Computed values

a free-standing (-111) film of 6 cation layers cut from monoclinic (P21/c) HfO2, bare, doped with 1 Nb for Hf and 1 N for O per 44 Å² cell, dopants in the middle layers
functional: one-shot HSE06 on r2SCAN+rVV10 orbitals and geometries
remark: not checked against measurements
solution energy (taking up monoclinic NbON and giving off monoclinic HfO2): 0.577 eV per Nb